Calculated properties

## NbMnB4 (space group Pmmm)
LDA (VWN) results
computed E_gap: 0.00 eV